Simulation summary

## thermal TiSi2 ALD with Ti(C6H6)2 as the precursor followed by Si2Cl6 and then H2 as co-reactants on the Si-terminated (111) face of C54 TiSi2, doses: 10 Pa for 2 s then 100 Pa for 10 s then 100 Pa for 10 s, with 5 s purges
a mean-field microkinetic model on rev-vdW-DF2 (worse than guessing on published processes) results
remark: this model missed its lab check; the model has no sink for the precursor's carbon, so any that stays limits growth; saturation is unsure, as dense layers rebuild the surface; no growth of TiSi2, with solid TiC favoured; that may be false, as this functional puts deposition too far uphill
net growth per cycle (GPC) of Si at 300 °C: 0.028 atoms/nm²
net growth per cycle (GPC) of Ti at 300 °C: 0.014 atoms/nm²